Simulation summary

Formula & Symmetry & Case & Functional & Result \\
\hline
Co₃Zn(112̄0) surface & P6̄m2 & 3.8 Å thick & GGA-PBEsol & surface energy σ 2.43 J m-2 \\
MnFe2Pt2Ni5 & P4/mmm & - & DFT-LDA & density of states within about 0.4 eV of the Fermi energy 1.431 states/eV per atom; spin polarization P close to the Fermi level -11.85 %; largest local magnetic moment (spin contribution) 2.568 Bohr magnetons \\
RbNiInCl₆(112̄0) surface & P312 & 9.5 Å thick & SOGGA & magnetic moment 0.22 μ_B/atom \\
Li₂CuRhO₄ & P2/m & - & PBEsol+DMFT & largest long-lived d-shell local moment in the paramagnetic state 0.606 Bohr magnetons; highest instantaneous on-site magnetic moment of the d electrons 1.367 Bohr magnetons \\